Simulation summary

(010)-oriented orthorhombic Mg<sub>4</sub>La<sub>2</sub>PtPd surface in Amm2, orthorhombic, 8.5 Å thin film; WC; E<sub>vac</sub> − E<sub>F</sub> 2.70 eV
(100)-oriented tetragonal Ti<sub>2</sub>Co<sub>2</sub>Pd surface in P4/mbm, tetragonal, 6.7 Å thin film; HSE06 hybrid DFT; E<sub>vac</sub> − E<sub>F</sub> 3.84 eV
(101)-oriented tetragonal Hf<sub>2</sub>PdCu<sub>2</sub> surface in P4/mbm, tetragonal, 12.3 Å thin film; GGA-PBEsol; E<sub>vac</sub> − E<sub>F</sub> 3.81 eV
(010)-oriented monoclinic CeCoC<sub>2</sub> surface in Cc, monoclinic, 13.0 Å thin film; r2SCAN meta-GGA; E<sub>vac</sub> − E<sub>F</sub> 2.99 eV
Y2CoZn in Fm-3m, (110) surface, 9.6 Å film; GGA-PBEsol; E<sub>vac</sub> − E<sub>F</sub> 3.23 eV
Ba<sub>3</sub>Au<sub>2</sub>Ge<sub>4</sub>, (001)-oriented slab, film thickness ~9 Å, plane indexed on the ordered lattice; GGA-PBEsol; E<sub>vac</sub> − E<sub>F</sub> 3.28 eV
(100)-oriented tetragonal NaPdTl<sub>2</sub>F<sub>6</sub> surface in I4/mmm, tetragonal, 8.9 Å thin film; HSE06 hybrid DFT; E<sub>vac</sub> − E<sub>F</sub> 5.81 eV
(110)-oriented tetragonal NiCuZnAl surface in P4mm, tetragonal, 8.2 Å thin film; r2SCAN+rVV10; E<sub>vac</sub> − E<sub>F</sub> 4.83 eV
VNi5, (110) film, about 9 Å thick ({311} on the underlying cubic axes), with Co for the outermost Ni; r2SCAN meta-GGA (remark: doubtful); E<sub>vac</sub> − E<sub>F</sub> 4.47 eV
(100)-oriented orthorhombic RuB<sub>2</sub> surface, 18.5 Å thin film; HSE06 hybrid DFT; E<sub>vac</sub> − E<sub>F</sub> 5.06 eV
(10-11)-oriented hexagonal HfCo<sub>6</sub>Si<sub>6</sub> surface in P6/mmm, hexagonal, 11.0 Å thin film; r2SCAN+rVV10; E<sub>vac</sub> − E<sub>F</sub> 5.09 eV
(11-20)-oriented trigonal Hf<sub>2</sub>S surface in P-3m1, trigonal, 10.3 Å thin film; r2SCAN+SOC; E<sub>vac</sub> − E<sub>F</sub> 3.33 eV
La5PSb4 in I4/mmm, (001) surface, 15.9 Å film; r2SCAN+D4; E<sub>vac</sub> − E<sub>F</sub> 3.77 eV
Au3Ag2In in Pmmn, (100) surface, 4.8 Å film; HISS (remark: doubtful); E<sub>vac</sub> − E<sub>F</sub> 4.61 eV
(100)-oriented tetragonal Ba<sub>2</sub>TaS<sub>2</sub>Se<sub>2</sub> surface in I4/mmm, tetragonal, 9.5 Å thin film; r2SCAN meta-GGA; E<sub>vac</sub> − E<sub>F</sub> 3.17 eV
(11-20)-oriented rhombohedral Ru<sub>3</sub>Rh<sub>3</sub>Co surface in R3m, rhombohedral, 4.0 Å thin film; SOGGA; E<sub>vac</sub> − E<sub>F</sub> 4.39 eV